Computed values

We ran r2SCAN on LaNiAl₁₁ in C2/m and found that its nearest neighbours (Ni–Al) is 2.55 Å, its nearest neighbours (Al–Al) is 2.57 Å and its nearest neighbours (La–Al) is 3.30 Å.